Calculated properties

According to r2SCAN meta-GGA, K4GeO4 (P-1) has a bulk modulus B of 40 GPa.
At the r2SCAN meta-GGA level, tetragonal PtRhNiV (I-4m2) shows a bulk modulus B of 247 GPa.
According to r2SCAN meta-GGA, monoclinic Al2Zn6Ag (C2/m) has a bulk modulus B of 69 GPa.
At the r2SCAN meta-GGA level, rhombohedral Ta3HfCa4N8 (R-3m) shows a bulk modulus B of 205 GPa.